aluminum nitride, Al-site Ge, defect charge -1, conc. 1E20 cm-3, w/o free-carrier scattering, directional avg. by r2SCAN + T-matrix and Boltzmann transport (remark: this method missed its lab check on dopants that give free carriers; the defect's scattering is probably a little low) => lattice thermal conductivity reduction at 300 K 69 %, additional thermal resistivity at 300 K 6.6 m K/kW
4H-silicon carbide, C-site P, polytype 4H, cubic (k) C site, charge state +1, N_def = 1E20 cm^-3, direction-averaged, carrier scattering of phonons omitted by r2SCAN + T-matrix and Boltzmann transport (remark: this method missed its lab check on dopants that give free carriers; the defect's scattering is probably a little low) => lattice thermal conductivity reduction at 300 K 32 %, additional thermal resistivity at 300 K 1.1 m K/kW
diamond (carbon), substitutional N dopant, [defect] = 1×10²⁰ cm⁻³, q = +1, ignoring scattering from mobile carriers by HSE06 (partly with r2SCAN force constants) + T-matrix and Boltzmann transport (remark: the same calculation in r2SCAN missed its lab check on dopants that give free carriers) => lattice thermal conductivity reduction at 300 K 17 %, additional thermal resistivity at 300 K 0.081 m K/kW
sapphire (alumina), oxygen vacancies, direction-averaged, at a neutral defect density of 1e20 cm^-3 by PBEsol (partly with r2SCAN force constants) + T-matrix and Boltzmann transport (remark: the same calculation in r2SCAN missed its lab check; a lower structure may have been missed; this charge state may not be the stable one) => lattice thermal conductivity reduction at 300 K 10 %, additional thermal resistivity at 300 K 3.1 m K/kW
germanium, substitutional Ca dopant, charge state -2, off-site Ca (interstitial–vacancy-like), free-carrier scattering neglected, defect concentration 1×10²⁰ cm⁻³ by PBEsol (partly with r2SCAN force constants) + T-matrix and Boltzmann transport (remark: the same calculation in r2SCAN missed its lab check on dopants that give free carriers; from a small supercell, whose images affect the defect strongly; the host's gap nearly or wholly closes in this functional; rough, as an atom is too loosely held to be harmonic; sensitive to a small gap between the defect's levels) => lattice thermal conductivity reduction at 300 K 62 %, additional thermal resistivity at 300 K 33 m K/kW
rhombohedral indium gallium zinc oxide in R3m, In-site Au, orientationally averaged, ordered configuration, 1×10²⁰ cm⁻³ defects in the +2 charge state, without scattering by free carriers by HSE06 (partly with r2SCAN force constants) + T-matrix and Boltzmann transport (remark: the same calculation in r2SCAN missed its lab check on dopants that give free carriers; the defect's scattering is probably a little low; the change in the bonds probably reaches beyond the atoms calculated; the real, disordered material conducts heat much less well; probably a little high, from the phonon mesh) => lattice thermal conductivity reduction at 300 K 17 %, additional thermal resistivity at 300 K 7.8 m K/kW